DFT results

HSE run on α-Al2O3 [R-3c], C on Al's site next to Cl on O's site, charge +1, spin 1/2, about C1 symmetry, nucleus: Al with 6 O at 1.83 to 1.97 Å, 2.71 Å from the atom with the most spin (remark: the isotropic part lacks core polarization) finished: smallest-magnitude principal component of A(²⁷Al) = 35.4 MHz, intermediate-magnitude principal component of A(²⁷Al) = 35.8 MHz, principal ²⁷Al hyperfine coupling of largest magnitude = 43.1 MHz
HSE run on AlN, pair made of a substitutional Y impurity at the Al site and a substitutional Y impurity at the Al site, charge -1, spin 1/2, about Cs symmetry, nucleus: Al with 4 N at 1.86 to 1.94 Å, 3.08 Å from the atom with the most spin (remark: the isotropic part lacks core polarization) finished: smallest-magnitude principal component of A(²⁷Al) = 21.1 MHz, intermediate-magnitude principal component of A(²⁷Al) = 21.1 MHz, principal ²⁷Al hyperfine coupling of largest magnitude = 47.7 MHz